Calculated properties

Q: What does DFT-HSE06 give for Cs3YF6 in R-3c, no. 167?
A: The calculated minimum direct band gap is 8.24 eV.